First-principles data

| compound | space group | functional | ΔHf [eV per atom] |
|---|---|---|---|
| hexagonal TlErS2 | P6_3/mmc | PBEsol | -1.40 |